DFT results

| Formula | Space group | Case | Method | Remark | Result |
|---|---|---|---|---|---|
| MgZn2S2Se | P3m1 | ε_biax = -3% in the (0001) plane | vdW-DF-C09 | - | E_strained − E_unstrained 15.24 meV per atom; avg. in-plane stress (+ = tension) -3.817 GPa |
| Zn2SeTe | P3m1 | ε_biax = -1.5% in the (11-20) plane | PBE+D3 | - | E_strained − E_unstrained 3.352 meV per atom; avg. in-plane stress (+ = tension) -1.260 GPa |
| CoPtPdNi | Pm | ε_biax = -0.5% in the (001) plane | EAM (force field) | - | E_strained − E_unstrained 0.299 meV per atom; avg. in-plane stress (+ = tension) -0.742 GPa |
| InGaNSb | P3m1 | ε_biax = +1% in the (0001) plane | MACE-MPA-0 (machine-learned potential) | - | E_strained − E_unstrained 1.218 meV per atom; avg. in-plane stress (+ = tension) 0.874 GPa |
| SrSnBi2 | I4/mmm | +1.6% uniaxial strain along [110] | PET-OMAD-S (machine-learned potential) | - | E_strained − E_unstrained 1.083 meV per atom; σ (uniaxial, tension positive) 0.703 GPa |
| Cr2IBr5 | - | nanosheet, biaxially strained in plane by -1% | PET-OMat-S (machine-learned potential) | - | E_strained − E_unstrained 1.122 meV per atom; mean normal membrane stress (tension positive) -0.396 N/m |
| In2AlAs2Sb | Imm2 | -3% uniaxial strain parallel to [001] | PBEsol | - | E_strained − E_unstrained 3.628 meV per atom; σ (uniaxial, tension positive) -1.326 GPa |
| Ni2Cu3 | C2/m | ε_biax = +2.4% in the (001) plane | EAM (force field) | - | E_strained − E_unstrained 7.817 meV per atom; avg. in-plane stress (+ = tension) 4.168 GPa |
| CrFeB8 | P2/m | ε_biax = +2.4% in the (001) plane | MACE-MPA-0 (machine-learned potential) | - | E_strained − E_unstrained 12.79 meV per atom; avg. in-plane stress (+ = tension) 11.18 GPa |
| tetragonal strontium zirconium trioxide | I4/mcm | +1.6% uniaxial strain parallel to [001] | BLYP | - | E_strained − E_unstrained 2.933 meV per atom; σ (uniaxial, tension positive) 3.905 GPa |
| SiGe3 | P-4m2 | ε_biax = -3% in the (001) plane | PBE | doubtful: it includes the strain energy of another functional's geometry | E_strained − E_unstrained 42.36 meV per atom |
| L10 NiFe | P4/mmm | +3% biaxial strain in the (110) plane | MEAM (force field) | - | E_strained − E_unstrained 12.46 meV per atom; avg. in-plane stress (+ = tension) 5.588 GPa |
| Pb2InVO6 | Pmm2 | ε_biax = -1% in the (001) plane | LDA | - | E_strained − E_unstrained 1.558 meV per atom; avg. in-plane stress (+ = tension) -1.839 GPa |
| o-Ni4B3 | - | ε_biax = -1.6% in the (010) plane | PET-OMAD-S (machine-learned potential) | - | E_strained − E_unstrained 3.992 meV per atom; avg. in-plane stress (+ = tension) -5.217 GPa |
| Ge2Si3C3Sn2 | R3m | ε_biax = -1% in the (0001) plane | PBEsol | - | E_strained − E_unstrained 2.419 meV per atom; avg. in-plane stress (+ = tension) -2.306 GPa |
| Al8AsPSb6 | Amm2 | under +3.6% shear between [001] and [100] | PET-OMat-S (machine-learned potential) | - | E_strained − E_unstrained 4.405 meV per atom; shear stress 1.419 GPa |
| Ta5N6 | P63/mcm | -0.5% uniaxial strain parallel to [11-20] | PBE | - | E_strained − E_unstrained 0.405 meV per atom; σ (uniaxial, tension positive) -2.195 GPa |
| C15b ZrNi5 | - | ε_biax = -1.2% in the (111) plane | SevenNet-l3i5 (machine-learned potential) | - | E_strained − E_unstrained 3.550 meV per atom; avg. in-plane stress (+ = tension) -3.850 GPa |
| magnesium metastannate (MgSnO3) | R3m | ε_biax = -2% in the (0001) plane | rev-vdW-DF2 | - | E_strained − E_unstrained 13.45 meV per atom; avg. in-plane stress (+ = tension) -7.801 GPa |
| aluminum orthoniobate (AlNbO4) | Pbcn | ε_biax = -1.2% in the (001) plane | PBEsol | - | E_strained − E_unstrained 3.727 meV per atom; avg. in-plane stress (+ = tension) -5.033 GPa |
| MoSeTe | - | sheet, +1% biaxial strain in its plane | SevenNet-0 (machine-learned potential) | - | E_strained − E_unstrained 2.208 meV per atom; mean normal membrane stress (tension positive) 1.015 N/m |
| W3MoO12 | P4 | ε_biax = -2% in the (001) plane | PBE | - | E_strained − E_unstrained 4.638 meV per atom; avg. in-plane stress (+ = tension) -2.822 GPa |
| GaAl3P3As | R3m | +3% uniaxial strain along [0001] | MACE-MPA-0+D3(BJ) (machine-learned potential) | - | E_strained − E_unstrained 8.196 meV per atom; σ (uniaxial, tension positive) 4.240 GPa |
| Al2PAs | R3m | (0001)-plane biaxial strain: +1%, cell clamped out of plane | PET-OMat-S (machine-learned potential) | - | E_strained − E_unstrained 2.516 meV per atom; avg. in-plane stress (+ = tension) 1.770 GPa |